Calculated properties

compound, case, theory, remark, result
amorphous indium gallium zinc oxide with an atomic ratio of In:Ga:Zn = 1:4:1, "O atom (bonded to 2 In and 2 Zn; to 2 In and 1 Zn without the defect; 3.11 Å from the defect) at an O vacancy (charge +2; the missing O was bonded to 1 Ga and 2 Zn; nearest metals Ga at 2.2 Å, Zn at 2.4 Å, Zn at 2.6 Å, Ga at 3.2 Å and Ga at 3.5 Å)", HSE06 on r²SCAN geometries, such values missed their lab check; a learned potential made the glass; includes a lasting rearrangement of the glass, ¹⁷O C_Q 3.97 MHz
amorphous In-Ga-Zn oxide (In:Ga:Zn = 3:2:1), "O atom (bonded to 1 In and 2 Ga; 2.64 Å from the defect) at an O vacancy with one H 2.4 Å away (charge -1; as H on metal; the missing O was bonded to 1 In, 1 Ga and 2 Zn; the metals nearest to the vacant site are In at 1.7 Å, In at 1.9 Å, Ga at 2.5 Å, In at 2.5 Å and In at 3.4 Å)", HSE06 on r²SCAN geometries, "such values missed their lab check; a learned potential made the glass; it may ionize in a larger cell; metals trap two of the electrons, and in HSE06 such forms are almost never as stable as charge +1", ¹⁷O C_Q -6.17 MHz
amorphous Ga-Zn oxide (Ga:Zn = 2:1), "O atom (bonded to 1 Ga and 2 Zn at 1.81 to 2.01 Å), defect-free, quenched sample 4", r2SCAN, such values missed their lab check; a learned potential made the glass, ¹⁷O C_Q 5.44 MHz; EFG tensor asymmetry 0.31
amorphous In-Zn-O with In:Zn = 1:5, "O atom (bonded to 5 Zn at 1.97 to 2.46 Å), quenched sample no. 4, free of defects", r2SCAN, such values missed their lab check; a learned potential made the glass, ¹⁷O C_Q 1.83 MHz; EFG tensor asymmetry 0.83